MoO3 in Pna21 | r2SCAN | field gradient Vzz (Mo): -9.14 ×10²¹ V/m² | field gradient's asymmetry (Mo): 0.71 | quadrupole coupling size (Mo): 4.86 MHz | highest NQR line (Mo): 1.35 MHz
CoCuK₂Cl₆ in No. 2 | r2SCAN+U | hole mass (normal to the ab plane): 1.6 m_e | hole mass (at 2° from a): 4.2 m_e | hole mass (at 2° from b): 5.6 m_e
Mg₃Sc in No. 221 | r2SCAN | volume: 22.9 Å³/atom
CdK₂SiO₄ in No. 29 | r2SCAN | energy above hull: 1 meV/atom | cohesive energy: 4.57 eV/atom | density: 3.73 g/cm³
Ga₄AuY in No. 63 | r2SCAN | plasma frequency: 4.72 eV | rms Fermi velocity: 7.24 ×10⁵ m/s | resistivity times mean free path: 17.2 ×10⁻¹⁶ Ω m² | lowest plasma frequency: 4.22 eV | highest plasma frequency: 4.95 eV | resistivity times mean free path along best axis: 16.0 ×10⁻¹⁶ Ω m²
CrCoO₄ in No. 62 | r2SCAN+U | shear modulus: 22.7 GPa | Young's modulus: 56.3 GPa | Poisson ratio: 0.24 | density: 3.88 g/cm³ | hydrostatic bulk modulus: 36.4 GPa | universal anisotropy index: 1.6; vs observed: CrCoO4 (phase not stated): density = 4 g/cm³ (298 K)
NiV₃P₆O₂₄ in No. 1 | r2SCAN+U | elastic constant (C24): -3.6 GPa | elastic constant (C25): -5.8 GPa | elastic constant (C26): -5.7 GPa | elastic constant (C34): -0.5 GPa | elastic constant (C35): 0.4 GPa | elastic constant (C36): -0.3 GPa
BeLiRbTe₂ in No. 119 | HSE06 | theoretical band gap: 2.88 eV
Fe₂(SeO₃)₃·H₂O in No. 14 | r2SCAN+U | distance to the next valence band of its spin: 0.00 eV
ScCoSi2 in Pnma | r2SCAN | elastic constant (C11): 304 GPa | elastic constant (C12): 92.7 GPa | elastic constant (C13): 38.5 GPa | elastic constant (C22): 281 GPa | elastic constant (C23): 85.6 GPa | elastic constant (C33): 325 GPa
Ca2Zn2As3 in C2/m | r2SCAN | elastic constant (C11): 116 GPa | elastic constant (C12): 24.5 GPa | elastic constant (C13): 31.5 GPa | elastic constant (C22): 129 GPa | elastic constant (C23): 38.5 GPa | elastic constant (C33): 109 GPa
Rh₉WTa₂ in No. 123 | r2SCAN | permittivity at 633 nm (ε1): 13 | permittivity at 633 nm (ε2): 44